Calculated properties

HfZr3Au8 in Immm by PET-OMAD-S (machine-learned potential) => compression modulus 156 GPa